Calculated properties

## silicon, substitutional Tc (TcSi), charge 0, spin 1/2, about D2d symmetry, nucleus: Si with 4 Si at 2.36 Å, 5.93 Å from the atom with the most spin, mean of 4 alike
PBEsol on HSE06 geometries results
remark: another electronic state than HSE06's; not a gapped ground state in this method
net spin on the atom (in its Voronoi cell): 0.004 electrons